{"formula": "monoclinic Ag2GeS3", "sg": "P21/c, monoclinic", "xc": "GGA-PBEsol", "hole mass (harmonic mean over directions) [m_e]": 1.201}
{"formula": "monoclinic P2WO8", "sg": "C2/m, monoclinic", "case": "As(P) (site 1 of 2), dopant: As, 25%", "xc": "r2SCAN+rVV10", "lattice constant a [Å]": 15.33, "lattice constant b [Å]": 5.179, "lattice constant c [Å]": 6.996, "mean distance from the doped site to its 4 nearest neighbours [Å]": 1.687, "change in volume per atom [%]": 1.641}
{"formula": "tetragonal Ca2YAg(1 1 0) slab", "sg": "P4mm, tetragonal", "case": "t_film = 7.7 Å", "xc": "HSE", "calculated band gap [eV]": 0.00}
{"formula": "monoclinic Ir3PtGe4", "sg": "Pm, monoclinic", "case": "V(Pt)×, calculated in a cell of 32 atoms", "xc": "r²SCAN", "density of states within about 0.4 eV of the Fermi level [states/eV per atom]": 0.343}
{"formula": "tetragonal Zr3Zn4Se", "sg": "I4/mcm, tetragonal", "xc": "HISS", "density of states within about 0.4 eV of the Fermi level [states/eV per atom]": 0.396}
{"formula": "tetragonal Ni2CuIn", "sg": "I4/mmm, tetragonal", "xc": "r²SCAN", "volume [Å³/atom]": 13.0}
{"formula": "rhombohedral In4GaAs3Sb2(11-20) slab", "sg": "R3m, rhombohedral", "case": "t_film = 4.4 Å", "xc": "HSE", "calculated band gap [eV]": 1.97}
{"formula": "monoclinic Cs2HfCl4Br2", "sg": "C2/m, monoclinic", "xc": "LDA", "calculated smallest direct gap [eV]": 3.614}